DFT results

Al(iPr-amd)Cl adsorbed on Al-terminated Ni2Al3(10-11), iPr-amd: N,N'-diisopropylacetamidinate by optB88-vdW//rev-vdW-DF2 (remark: the same calculation in rev-vdW-DF2 missed its lab check) -> formation energy (against Al(s), CH4(g), NH3(g), HCl(g) and H2(g)) 2.03 eV
AlCl4 adsorbed on Al/Cu-terminated η2-CuAl(001) (axes b < c < a) by r2SCAN+rVV10//rev-vdW-DF2 (remark: the same calculation in rev-vdW-DF2 missed its lab check; some starts fell apart, so it may be short-lived) -> formation energy (against Al(s), HCl(g) and H2(g)) -7.00 eV
CH3NC(CH2)NCH2 on the θ-CuAl2(101) surface terminated by Al and Cu by optB88-vdW//rev-vdW-DF2 (remark: the same calculation in rev-vdW-DF2 missed its lab check) -> formation energy (against CH4(g), NH3(g) and H2(g)) 3.80 eV
O vacancy near the amorphous La2O3/amorphous SiO2 interface, 2.2 Å into the amorphous La2O3 from interface 2, site bonded to 4 La, EF at the VBM of amorphous La2O3, vs. O2 molecules by HSE06 (remark: one site in one model; not checked against measurements) -> formation energy (charge 0) 6.32 eV
lanthanum on the aluminum site near the interface of a-Al2O3 on a-InGa3Zn2O8, 0.4 Å into the amorphous InGa3Zn2O8 from interface 1, at a site bonded to 5 O, Fermi level at the VBM of amorphous InGa3Zn2O8, against double hcp La and fcc Al by HSE06 (remark: one site in one model; not converged with the cell's size; a hybrid's energy for a metal is a doubtful reference; not checked against measurements) -> formation energy (charge 0) 1.40 eV
interstitial H near the interface of HfSiO4 on Si(001), 0.1 Å into the Si from interface 1, the upper (001) face of Si against HfSiO4, bonded to 1 O at charge +1, bonded to 1 Si at charge -1, Fermi level at the VBM of Si, against H2 molecules by HSE06 (remark: one site in one model; its depth differs with its charge; not checked against measurements) -> formation energy (charge -1) 1.52 eV
Si vacancy near the SiO2 interface on both polar faces of 4H-SiC (model 4), 1.3 Å into the 4H-SiC from interface 2, the C face, (000-1), of 4H-SiC against SiO2, at a site bonded to 4 C, Fermi level at the VBM of 4H-SiC, against Si by HSE06 (remark: one site in one model; not checked against measurements) -> formation energy (charge -3) 14.17 eV, formation energy (charge -4) 18.64 eV
near-interface V_Al in a pseudomorphic Al0.5Ga0.5N/GaN(0001) heterostructure, 1.6 Å into the Al0.5Ga0.5N from interface 1, the Ga face, (0001), of GaN against Al0.5Ga0.5N, at a site bonded to 4 N, Fermi level at the VBM of GaN, against fcc Al by HSE06 (remark: one site in one model; the defect moves or rebonds away from this site; a hybrid's energy for a metal is a doubtful reference; not checked against measurements) -> formation energy (charge +4) 7.06 eV, formation energy (charge +3) 7.04 eV, formation energy (charge +2) 8.06 eV
H interstitial near the interfaces of a ZrO2/SiO2/Si(001) gate stack, 2.0 Å into the amorphous ZrO2 from interface 3, the second interface of SiO2 with ZrO2, bonded to 1 O at charge +1, bonded to 2 Zr at charge -1, Fermi level at the VBM of Si, against H2 molecules by HISS (remark: one site in one model; not checked against measurements) -> formation energy (charge +1) -0.30 eV
interstitial O near the interface of SiO2 on the polar faces of Al0.25Ga0.75N, 0.3 Å into the amorphous SiO2 from interface 2, the N face, (000-1), of Al0.25Ga0.75N against SiO2, bonded to 1 Ga + 1 O + 1 Si at charge +2, bonded to 1 Ga + 1 Si at charge -2, Fermi level at the VBM of Al0.25Ga0.75N, against O2 molecules by HISS (remark: one site in one model; the defect moves or rebonds away from this site; not checked against measurements) -> formation energy (charge +2) 0.14 eV, formation energy (charge +1) 0.19 eV, formation energy (charge 0) 0.46 eV
Ta(CH3OH)(CH3O)3(NH)(ads) on nitrogen-terminated ε-TaN(10-11) by r2SCAN+rVV10//rev-vdW-DF2 (remark: the same calculation in rev-vdW-DF2 missed its lab check) -> formation energy (against Ta(s), CH4(g), H2O(g), NH3(g) and H2(g)) -3.05 eV
a Si vacancy near the interface of HfO2/SiO2 on Si0.75Ge0.25(001) strained to Si, 1.6 Å into the Si0.75Ge0.25 from interface 4, the lower (001) face of Si0.75Ge0.25 against SiO2, at a site bonded to 4 Si, Fermi level at the VBM of Si0.75Ge0.25, against Si by HISS (remark: one site in one model; the defect moves or rebonds away from this site; not checked against measurements) -> formation energy (charge +2) 3.12 eV
CCCH2CC(O)O/Ir(100) by rev-vdW-DF2 (remark: this method missed its lab check) -> formation energy (against CH4(g), H2O(g) and H2(g)) 5.52 eV
amorphous indium gallium zinc oxide (In:Ga:Zn = 5:1:6 in atomic ratio) with interstitial chlorine, mean over sites, Fermi level at the conduction band minimum, against ½Cl2 by DD-PBE0 (remark: a learned potential made the glass; not checked against measurements) -> formation energy (charge -1) -0.89 eV
interstitial H near the interface of amorphous Al2O3 on ZnO(11-20), 4.2 Å into the amorphous Al2O3 from interface 2, bonded to 1 O at charge +1, bonded to 1 Al at charge -1, Fermi level at the VBM of ZnO, against H2 molecules by HSE06 (remark: one site in one model; includes a wider rearrangement of the stack; not converged with the cell's size; not checked against measurements) -> formation energy (charge +1) -3.70 eV
F_O in amorphous In-Ga-Zn-O (In:Ga:Zn = 5:1:3), EF = E_CBM, chemical potentials from ½F2 and ½O2, O site with Zn–O bonds of 1.99 and 2.12 Å and In–O bonds of 2.08 and 2.19 Å before substitution by HSE06 (remark: a learned potential made the glass; not checked against measurements; one site in one model; may include the glass's own relaxation) -> formation energy (charge +1) -1.21 eV
near-interface H interstitial at Al2O3 on Al0.25Ga0.75N(0001), 2.1 Å into amorphous Al2O3 from interface 2 (N face, (000-1), of Al0.25Ga0.75N against Al2O3), bonded to 1 O at charge +1 and to 2 Al at charge -1, EF at the Al0.25Ga0.75N VBM, vs. H2 molecules by HSE06 (remark: one site in one model; its depth differs with its charge; not checked against measurements) -> formation energy (charge -1) 3.86 eV
near-interface O interstitial at Al2SiO5 on GaN(0001), 5.4 Å into the GaN from interface 2, the N face, (000-1), of GaN against Al2SiO5, bonded to 4 Ga at charge +2, bonded to 3 Ga at charge -2, Fermi level at the VBM of GaN, against O2 molecules by HSE06 (remark: one site in one model; not checked against measurements) -> formation energy (charge 0) 1.83 eV, formation energy (charge -1) 5.42 eV, formation energy (charge -2) 7.56 eV
SiH3 adsorbed on (112)-oriented, Si-terminated tetragonal WSi2 after prior adsorption of 16.9 F atoms/nm², lateral cell area: 1.24 nm² by rev-vdW-DF2 (remark: this method missed its lab check on clean surfaces; the surface itself rearranges; the layer rearranges into a higher form than its reference, and a lower one may exist; the layer has a lower arrangement that the search missed; may include a further rebuilding of the surface) -> formation energy (against SiH4(g) and H2(g)) 0.37 eV
Ru2Al3 (I4/mmm), neutral Al vacancy, rich limits set by the pure elements or spontaneous vacancies, ignoring other compounds by RPBE on r2SCAN geometries (remark: not checked against measurements) -> formation energy (Ru-rich) 1.77 eV, formation energy (Al-rich) 2.89 eV
interstitial H near the a-Al2O3/a-SiO2 interface, 3.6 Å inside a-SiO2 from interface 1, coordinated by 1 O (q = +1) or 1 Si (q = -1), EF = EV of a-Al2O3, H2 molecule reference by HISS (remark: one site in one model; its depth differs with its charge; not checked against measurements) -> formation energy (charge +1) -3.79 eV, formation energy (charge -1) 5.32 eV
CH3N(C)CHCHO/Co(0001) by rev-vdW-DF2 (remark: this method missed its lab check) -> formation energy (against CH4(g), NH3(g), H2O(g) and H2(g)) 4.61 eV
Rh(CH2CHCH2) adsorbed on Si-terminated MnP-type RhSi(011) (axes b < a < c) precovered with 15.2 Si per nm², 1.58 nm² cell by optB88-vdW//rev-vdW-DF2 (remark: the same calculation in rev-vdW-DF2 missed its lab check on clean surfaces) -> formation energy (against Rh(s), CH4(g) and H2(g)) 1.47 eV, change in adsorption energy from the clean surface (positive if weaker) -0.58 eV
atomic H adsorbed on Si-terminated CoSi2(111) precovered with 0.7 iPr-dad per nm², 1.49 nm² cell, iPr-dad: 1,4-diisopropyl-1,4-diazabutadiene by r2SCAN+rVV10//rev-vdW-DF2 (remark: the same calculation in rev-vdW-DF2 missed its lab check on clean surfaces) -> formation energy (against H2(g)) -0.51 eV
near-interface H interstitial at HfO2 on GaN(0001), 1.0 Å into amorphous HfO2 from interface 1 (Ga face, (0001), of GaN against HfO2), bonded to 1 O at charge +1 and to 2 Hf at charge -1, EF at the GaN VBM, vs. H2 molecules by HSE06 (remark: one site in one model; not converged with the cell's size; not checked against measurements) -> formation energy (charge -1) 2.99 eV
SiH2I adsorbate on the Si-terminated (011) surface of PtSi (axis setting b < a < c) precovered with 5.1 F atoms per nm², lateral cell area: 1.58 nm² by r2SCAN+rVV10//rev-vdW-DF2 (remark: the same calculation in rev-vdW-DF2 missed its lab check on clean surfaces) -> formation energy (against SiH4(g), HI(g) and H2(g)) -1.27 eV, change in adsorption energy from the clean surface (positive if weaker) 0.72 eV
Pt(CH3)2(CO)/Pt(111) by optB88-vdW//rev-vdW-DF2 (remark: the same calculation in rev-vdW-DF2 missed its lab check) -> formation energy (against Pt(s), CH4(g), H2O(g) and H2(g)) 2.29 eV
CHCO/Rh(100) by rev-vdW-DF2 (remark: this method missed its lab check) -> formation energy (against CH4(g), H2O(g) and H2(g)) 2.15 eV
N_O defect near the interface of SiO2 with the polar faces of GaN, 5.8 Å into the amorphous SiO2 from interface 1, the Ga face, (0001), of GaN against SiO2, at a site bonded to 2 Si, Fermi level at the VBM of GaN, against N2 molecules and O2 molecules by HISS (remark: one site in one model; not checked against measurements) -> formation energy (charge +1) 4.50 eV, formation energy (charge 0) 5.32 eV, formation energy (charge -1) 8.50 eV
Mo_Al near the a-Al2O3/monolayer MoS2 interface, 2.3 Å into the amorphous Al2O3 from interface 1, at a site bonded to 4 O, Fermi level at the VBM of monolayer MoS2, against bcc Mo and fcc Al by HISS (remark: one site in one model; includes a wider rearrangement of the stack; not converged with the cell's size; a hybrid's energy for a metal is a doubtful reference; not checked against measurements) -> formation energy (charge +3) 1.44 eV, formation energy (charge +2) 1.79 eV
Al(CH3)2* on Al/Ru-terminated RuAl(110) by RPBE//rev-vdW-DF2 (remark: the same calculation in rev-vdW-DF2 missed its lab check; some starts fell apart, so it may be short-lived) -> formation energy (against Al(s), CH4(g) and H2(g)) 0.32 eV
atomic O adsorbed on Ru(10-15) precovered with 0.6 cymene per nm², 1.69 nm² cell, cymene: p-cymene by rev-vdW-DF2 (remark: this method missed its lab check on clean surfaces; the search may have missed a lower arrangement of the layer) -> formation energy (against H2O(g) and H2(g)) -0.80 eV